First-principles data

C impurity at the bcc Mo Σ7 (321)[-111] symmetric tilt GB, one solute atom per 0.93 nm²; RPBE (remark: only its sign in r2SCAN was checked against measurements); ΔW_sep per solute atom (Rice-Wang), solute at the most stable site of either fracture surface, negative for embrittlement 0.17 eV